r²SCAN gives a (010)-oriented surface of monoclinic scandium telluride (Sc2Te3) [C2/m, No. 12] (6.1 Å slab) a conduction band minimum below the vacuum level of 4.1 eV.
r²SCAN gives the (010) surface of Pb3Sn2Se5 [Immm] (9.1 Å film) a conduction band minimum below the vacuum level of 3.6 eV.
r2SCAN+rVV10 gives rhombohedral MgCN2(10-10) [R-3m, No. 166] (4.7 Å slab) a conduction band minimum below the vacuum level of 3.6 eV.
HSE06 gives an isolated sheet of In3Ga3STe5 (remark: doubtful) a conduction band minimum below the vacuum level of 3.8 eV.
HSEsol+SOC gives an isolated sheet of ordered InSe0.75S0.25 (remark: doubtful) a conduction band minimum below the vacuum level of 4.3 eV.
HSE06 predicts that Hf_Y in a sheet of yttrium iodide (YI3) (1-in-8 replacement) has a conduction band minimum below the vacuum level of 3.3 eV.
HSEsol gives a (110)-oriented surface of tetragonal magnesium zinc oxide (Mg5ZnO6) [P-4m2, No. 115] (4.0 Å slab) a conduction band minimum below the vacuum level of 2.9 eV.
r²SCAN gives rhombohedral ordered Hg0.4Zn0.6Se0.8Te0.2(010) [R3m, No. 160] (4.2 Å slab) a conduction band minimum below the vacuum level of 3.8 eV.
HSEsol predicts that hexagonal ordered CaZnSi0.5Ge0.5(11-20) [P-6m2, No. 187] (4.2 Å slab) has a conduction band minimum below the vacuum level of 3.0 eV.
r²SCAN gives V_Se^× (site 2 of 3) in a sheet of ordered In0.5Ga0.5Se0.75Te0.25 (32-atom supercell) (remark: doubtful) a conduction band minimum below the vacuum level of 4.5 eV.
r²SCAN predicts that a (001) slab of protactinium chloride (PaCl4) (about 8 Å thick, with fluorine in place of the outermost chlorine) has a conduction band minimum below the vacuum level of 5.0 eV.
HSE06 predicts that orthorhombic Cs3VO2S2(100) [Imm2, No. 44] (16.3 Å slab) has a conduction band minimum below the vacuum level of 1.4 eV.
optPBE-vdW gives the (010) surface of InAl3AsSb3 [Cm] (8.7 Å film) a conduction band minimum below the vacuum level of 4.1 eV.
HLE17 predicts that the (001) surface of SrSeO4 [I41/a] (12.1 Å film) has a conduction band minimum below the vacuum level of 4.6 eV.
HSE06 gives a (11-20)-oriented surface of rhombohedral barium gold phosphide (Ba2AuP) [R3m, No. 160] (6.8 Å slab) a conduction band minimum below the vacuum level of 2.1 eV.
HSE06 gives orthorhombic ordered GaP0.4Sb0.6(100) [Imm2, No. 44] (8.3 Å slab) a conduction band minimum below the vacuum level of 3.8 eV.